DFT results

r2SCAN+SOC run on NiPtAl2O8 (Pmmm) finished: density of electronic states g(E) within roughly 0.4 eV on either side of the Fermi level = 0.458 states/eV per atom
PBEsol run on CrFeGeRu (R3m), neutral point defect Cr(Fe), 32-atom simulation cell (remark: doubtful: the moment doesn't fit the electron count, so bands are partly filled on this k-mesh) finished: calculated HOMO-LUMO energy gap ΔE_HL = 0.000 eV
PET-OMat-S (machine-learned potential) run on C40 Ge2Ta finished: elastic modulus C44 = 89.53 GPa, VRH Poisson's ratio = 0.251, polycrystalline longitudinal sound velocity = 4.982 km/s, isotropic aggregate V_S = 2.873 km/s, θ_D^el = 373.4 K
PBEsol run on ordered Ba0.5Sr0.5SnF6 (R-3m) (remark: doubtful) finished: hole conductivity effective mass (directional harmonic mean) = 3.183 m_0